Computed values

Cu1 Eu1 O1 Se1 (space group P4/nmm, tetragonal) by r²SCAN -> O 2p PDOS per atom integrated over occupied states 4.8, barycentre of the filled part of the O 2p band referenced to the Fermi energy -3.06 eV, Se 4p PDOS per atom integrated over occupied states 4.8, barycentre of the filled part of the Se 4p band referenced to the Fermi energy -3.39 eV
WFe2Ir (space group P4/mmm) by r²SCAN -> W 5d PDOS per atom integrated over occupied states 5.1, barycentre of the filled part of the W 5d band referenced to the Fermi energy -3.32 eV, Fe 3d PDOS per atom integrated over occupied states 6.7, barycentre of the filled part of the Fe 3d band referenced to the Fermi energy -2.88 eV, Ir 5d PDOS per atom integrated over occupied states 7.9, barycentre of the filled part of the Ir 5d band referenced to the Fermi energy -3.99 eV
monoclinic lead(II) selenate by r²SCAN -> O 2p PDOS per atom integrated over occupied states 4.9, centre of gravity of the occupied O 2p states with respect to the top of the valence band -2.34 eV
B1 Bi1 Sc3 (space group Cmmm, orthorhombic) by r²SCAN -> Sc 3d PDOS per atom integrated over occupied states 1.8, barycentre of the filled part of the Sc 3d band referenced to the Fermi energy -1.90 eV, B 2p PDOS per atom integrated over occupied states 2.8, barycentre of the filled part of the B 2p band referenced to the Fermi energy -1.82 eV, Bi 6s PDOS per atom integrated over occupied states 1.7, barycentre of the filled part of the Bi 6s band referenced to the Fermi energy -11.47 eV
praseodymium orthotantalate (space group P21/c, monoclinic) by r²SCAN -> Pr 5d PDOS per atom integrated over occupied states 1.1, centre of gravity of the occupied Pr 5d states with respect to the top of the valence band -2.41 eV, Ta 5d PDOS per atom integrated over occupied states 2.3, centre of gravity of the occupied Ta 5d states with respect to the top of the valence band -3.41 eV, O 2p PDOS per atom integrated over occupied states 4.9, centre of gravity of the occupied O 2p states with respect to the top of the valence band -1.89 eV
Rb2K4Zn2O5 (space group C2/m) by r²SCAN -> Rb 4p PDOS per atom integrated over occupied states 6.0, centre of gravity of the occupied Rb 4p states with respect to the top of the valence band -11.18 eV, K 3p PDOS per atom integrated over occupied states 6.0, centre of gravity of the occupied K 3p states with respect to the top of the valence band -12.96 eV, Zn 3d PDOS per atom integrated over occupied states 9.9, centre of gravity of the occupied Zn 3d states with respect to the top of the valence band -5.13 eV
LaNb2Ga4 (space group I4/mmm) by r²SCAN -> La 5d PDOS per atom integrated over occupied states 2.3, barycentre of the filled part of the La 5d band referenced to the Fermi energy -2.29 eV, La 4f PDOS per atom integrated over occupied states 0.1, barycentre of the filled part of the La 4f band referenced to the Fermi energy -1.62 eV, Nb 4d PDOS per atom integrated over occupied states 4.3, barycentre of the filled part of the Nb 4d band referenced to the Fermi energy -1.66 eV
Hg3 I8 Rb2 (space group Cm, monoclinic) by r²SCAN+rVV10 -> Rb 4p PDOS per atom integrated over occupied states 6.0, centre of gravity of the occupied Rb 4p states with respect to the top of the valence band -10.06 eV, Hg 5d PDOS per atom integrated over occupied states 10, centre of gravity of the occupied Hg 5d states with respect to the top of the valence band -6.18 eV, I 5p PDOS per atom integrated over occupied states 5.5, centre of gravity of the occupied I 5p states with respect to the top of the valence band -1.36 eV
In2 Sc1 (space group Pnma, orthorhombic) by r²SCAN -> Sc 3d PDOS per atom integrated over occupied states 1.9, barycentre of the filled part of the Sc 3d band referenced to the Fermi energy -1.37 eV, In 5s PDOS per atom integrated over occupied states 1.1, barycentre of the filled part of the In 5s band referenced to the Fermi energy -5.47 eV, In 5p PDOS per atom integrated over occupied states 2.2, barycentre of the filled part of the In 5p band referenced to the Fermi energy -2.89 eV
V12Zn3Ga (space group Pmmm) by r²SCAN -> Ga 4p PDOS per atom integrated over occupied states 2.8, barycentre of the filled part of the Ga 4p band referenced to the Fermi energy -2.97 eV
La2 O1 Sc1 Y1 (space group P4/mmm, tetragonal) by r²SCAN+rVV10 -> Sc 3d PDOS per atom integrated over occupied states 1.5, barycentre of the filled part of the Sc 3d band referenced to the Fermi energy -1.66 eV, O 2p PDOS per atom integrated over occupied states 4.8, barycentre of the filled part of the O 2p band referenced to the Fermi energy -5.12 eV
K4 O12 Ti1 U3 (space group I4/mmm, tetragonal) by r²SCAN+U -> K 3p PDOS per atom integrated over occupied states 6.0, centre of gravity of the occupied K 3p states with respect to the top of the valence band -12.59 eV, U 6d PDOS per atom integrated over occupied states 1.6, centre of gravity of the occupied U 6d states with respect to the top of the valence band -4.05 eV, U 5f PDOS per atom integrated over occupied states 2.5, centre of gravity of the occupied U 5f states with respect to the top of the valence band -2.08 eV